Calculated properties

According to r2SCAN on r2SCAN+rVV10 geometries, a Cl atom (bonded to Mo) of intact adsorbed MoO2Cl2 on bare hexagonal La2O3(0001) (coverage 0.83 per nm²) (remark: a little less sure, as it converged slowly) has a QTAIM charge of Cl in the presence of the core hole, including the hole's charge of 0.11 e and a number of electrons gained by the adsorbate on core-hole formation from Bader analysis, which overestimates the charge transfer of 0.27.

According to r²SCAN, aluminum-site carbon neighboring oxygen-site chlorine (C(Al)–Cl(O)) in corundum (alumina) (charge 0, atom: Cl with 1 C at 2.01 Å and 3 Al at 2.18 to 2.37 Å, part of the defect) has a ground-state q_Bader(Cl) of -0.69 e.

According to r2SCAN on r2SCAN+rVV10 geometries, a Cl atom (bonded to B) of intact adsorbed BCl3 on adsorbate-free cubic-phase TaN(100) with structural distortion (coverage 0.65 per nm²) (remark: the thin slab distorts; the surface is metastable, as it has a lower form; a bond of the surface opens) has a Bader atomic charge q(Cl) in the electronic ground state of -0.73 e, a QTAIM charge of Cl in the presence of the core hole, including the hole's charge of -0.04 e and a number of electrons gained by the adsorbate on core-hole formation from Bader analysis, which overestimates the charge transfer of 0.35.

At the r2SCAN on r2SCAN+rVV10 geometries level, a Cl atom (bonded to Al, and to Zn of the surface; Cl-Al 2.46 Å, Cl-surface Zn 2.63 Å) of intact adsorbed AlCl3 on (0001)-oriented wurtzite-phase ZnO, surface-hydroxylated to 5.6 bridging OH groups/nm² (coverage 0.92 per nm²) (remark: the slab has an unscreened polarization field; partly dissociated, with a bond stretched by over 18%; at best metastable, as a reacted form is lower; a bond of the surface opens) shows a Bader atomic charge q(Cl) in the electronic ground state of -0.79 e, a QTAIM charge of Cl in the presence of the core hole, including the hole's charge of -0.03 e and a number of electrons gained by the adsorbate on core-hole formation from Bader analysis, which overestimates the charge transfer of 0.20.

According to r2SCAN on r2SCAN+rVV10 geometries, a Cl atom (bonded to W; one of 2 alike) of intact adsorbed WCl6 on pristine rhodium (111) substrate (coverage 1.01 per nm²) (remark: at best metastable, as a reacted form is lower) has a Bader atomic charge q(Cl) in the electronic ground state of -0.46 e and a highest minus lowest initial-state Cl 2p3/2 core-level shift (CLS) among like atoms of 0.05 eV.

According to r2SCAN on r2SCAN+rVV10 geometries, a Cl atom (bonded to Si; one of 2 alike) of intact adsorbed SiCl2 on (0001) face of low quartz (α-SiO₂), terminated by geminal silanols at 9.7 per nm² (coverage 0.70 per nm²) has a Bader atomic charge q(Cl) in the electronic ground state of -0.76 e, a QTAIM charge of Cl in the presence of the core hole, including the hole's charge of 0.00 e, a number of electrons gained by the adsorbate on core-hole formation from Bader analysis, which overestimates the charge transfer of 0.10 and a highest minus lowest initial-state Cl 2p3/2 core-level shift (CLS) among like atoms of 0.07 eV.

At the r2SCAN on r2SCAN+rVV10 geometries level, a Cl atom (bonded to W, and to Ir of the surface; Cl-W 2.82 Å, Cl-surface Ir 2.34 Å) of intact adsorbed WOCl4 on Ir(111) slab with a p(2×2) array of O adatoms in threefold fcc positions (¼ monolayer) (coverage 0.98 per nm²) (remark: partly dissociated, with a bond stretched by over 18%; at best metastable, as a reacted form is lower; a bond of the surface opens) shows a Bader atomic charge q(Cl) in the electronic ground state of -0.44 e, a QTAIM charge of Cl in the presence of the core hole, including the hole's charge of 0.03 e and a number of electrons gained by the adsorbate on core-hole formation from Bader analysis, which overestimates the charge transfer of 0.61.

At the r²SCAN level, Cl at a vacancy trap on the Nb sublattice of niobium trialuminide (I4/mmm, no. 139) (Cl next to 8 Al) shows a Bader charge on Cl of -1.31 e and a QTAIM atomic basin volume of Cl of 20.5 Å3.

At the r²SCAN level, an added Cl atom (bonded to 3 Ti at 2.45 to 2.50 Å and 2 Hf at 2.57 to 2.62 Å; 1.5 Å into the orthorhombic Hf0.5Zr0.5O2 from the electrode's outer plane that the polarization points towards) at interstitial Cl (1.5 Å into the orthorhombic Hf0.5Zr0.5O2 from the electrode's outer plane that the polarization points towards) in a stack of TiN(111)/orthorhombic Hf₀.₅Zr₀.₅O₂/TiN(111) stack with 5.6 additional O atoms per nm² (remark: one small model of the interface; the oxide has a head-to-head domain wall; includes a wider rearrangement of the stack; atoms move off their sites) shows a net atomic charge of Cl from Bader analysis of the ground state of -0.82 e and a core-hole-induced increase in on-site electron occupation for bands within about 1 eV of EF of 0.05.

According to r2SCAN on r2SCAN+rVV10 geometries, a Cl atom (bonded to Al, and to Si of the surface) of intact adsorbed AlMeCl2 on clean NiSi(010) (Pnma setting, b the shortest axis) (coverage 0.89 per nm²) (remark: the thin slab distorts; the surface is metastable, as it has a lower form; at best metastable, as a reacted form is lower) has a Bader atomic charge q(Cl) in the electronic ground state of -0.81 e, a QTAIM charge of Cl in the presence of the core hole, including the hole's charge of -0.14 e and a number of electrons gained by the adsorbate on core-hole formation from Bader analysis, which overestimates the charge transfer of 0.42.

According to r2SCAN on r2SCAN+rVV10 geometries, a Cl atom (bonded to Hf; one of 4 alike) of intact adsorbed HfCl4 on non-crystalline Si₂N₂O with 1.7 NH₂, 3.4 OH and 3.4 NH terminations per nm² (coverage 0.85 per nm²) (remark: one small patch, and a learned potential made the glass; the surface is metastable, as it has a lower form) has a Bader atomic charge q(Cl) in the electronic ground state of -0.60 e, a QTAIM charge of Cl in the presence of the core hole, including the hole's charge of 0.10 e, a number of electrons gained by the adsorbate on core-hole formation from Bader analysis, which overestimates the charge transfer of 0.13 and a highest minus lowest initial-state Cl 2p3/2 core-level shift (CLS) among like atoms of 0.26 eV.

According to r2SCAN on r2SCAN+rVV10 geometries, a Cl atom (in Cl3Si; bonded to Si, and to Ga of the surface) of reacted SiCl4 (split into Cl3Si (on Ga and N) and Cl (on Ga)) on clean GaN(101̄0) surface (coverage 1.01 per nm²) (remark: other products may be lower) has a Bader atomic charge q(Cl) in the electronic ground state of -0.70 e, a QTAIM charge of Cl in the presence of the core hole, including the hole's charge of -0.01 e and a number of electrons gained by the adsorbate on core-hole formation from Bader analysis, which overestimates the charge transfer of 0.22.

At the r2SCAN on r2SCAN+rVV10 geometries level, a Cl atom (in ClMoO2; bonded to Mo) of the adsorbed product of the step MoO2Cl2 → MoO2Cl* + Cl* on pristine nickel (111) substrate (coverage 1.20 per nm²) (remark: the product may have lower forms) shows a Bader atomic charge q(Cl) in the electronic ground state of -0.52 e, a QTAIM charge of Cl in the presence of the core hole, including the hole's charge of 0.03 e and a number of electrons gained by the adsorbate on core-hole formation from Bader analysis, which overestimates the charge transfer of 0.77.

According to r2SCAN on r2SCAN+rVV10 geometries, a Cl atom (bonded to 2 Ga of the surface) of reacted SiH2Cl2 (split into SiH2 (on O) and 2 × Cl (on Ga)) on clean β-Ga₂O₃(010) surface (coverage 0.73 per nm²) (remark: the surface is metastable, as it has a lower form; other products may be lower) has a Bader atomic charge q(Cl) in the electronic ground state of -0.55 e, a QTAIM charge of Cl in the presence of the core hole, including the hole's charge of 0.08 e and a number of electrons gained by the adsorbate on core-hole formation from Bader analysis, which overestimates the charge transfer of 0.33.

According to r2SCAN on r2SCAN+rVV10 geometries, a Cl atom (bonded to Ta; Cl-Ta 2.31 Å) of intact adsorbed TaCl5 on clean m-HfO₂(001) (coverage 0.95 per nm²) (remark: the surface is metastable, as it has a lower form; at best metastable, as a reacted form is lower) has a Bader atomic charge q(Cl) in the electronic ground state of -0.53 e, a QTAIM charge of Cl in the presence of the core hole, including the hole's charge of 0.11 e and a number of electrons gained by the adsorbate on core-hole formation from Bader analysis, which overestimates the charge transfer of 0.29.

At the r2SCAN on r2SCAN+rVV10 geometries level, a Cl atom (in Cl2Si; bonded to Si, and to Si of the surface) of the adsorbed product of the step SiCl3* → SiCl2* + Cl* (earlier: Si2Cl6 dissociates at its bond to SiCl3; SiCl3 = trichlorosilyl) on clean β-Si₃N₄(0001) surface (coverage 0.67 per nm²) (remark: the surface is metastable, as it has a lower form; the product may have lower forms) shows a Bader atomic charge q(Cl) in the electronic ground state of -0.74 e, a QTAIM charge of Cl in the presence of the core hole, including the hole's charge of -0.05 e and a number of electrons gained by the adsorbate on core-hole formation from Bader analysis, which overestimates the charge transfer of 0.24.

According to r2SCAN on r2SCAN+rVV10 geometries, a Cl atom (bonded to W, and to Al of the surface; Cl-W 2.47 Å, Cl-surface Al 2.34 Å; one of 2 alike) of intact adsorbed WCl6 on bare NiAl(110) (coverage 1.08 per nm²) (remark: partly dissociated, with a bond stretched by over 18%; may be in another magnetic state; at best metastable, as a reacted form is lower) has a Bader atomic charge q(Cl) in the electronic ground state of -0.66 e, a QTAIM charge of Cl in the presence of the core hole, including the hole's charge of -0.08 e and a number of electrons gained by the adsorbate on core-hole formation from Bader analysis, which overestimates the charge transfer of 0.68.

According to r²SCAN, Cl trapped at a vacancy of Ti in Ti2N (P42/mnm) (Cl next to 5 Ti and 4 N) has a Bader charge on Cl of -0.89 e and a QTAIM atomic basin volume of Cl of 17.3 Å3.

At the r²SCAN level, B on C's site next to Cl on C's site in 4H-SiC (P63mc) (4H polytype, charge 0, on the C site with 4 Si at 1.88 to 1.90 Å and the C site with 4 Si at 1.89 Å, atom: Cl with 4 Si at 2.22 to 2.60 Å, part of the defect) shows a ground-state q_Bader(Cl) of -0.91 e.